[B3LYP-D4/C-PCM] the second intermediate in the aqueous cleavage of the Si-O bond of Si(CF3)(OH)2-OSiH3 (a cluster model of a low-k film or a silane's monolayer) by water, 3 further explicit waters, in pure water, associative path; at this point: adduct: Si-O distance (bond to the leaving group) = 1.669 Å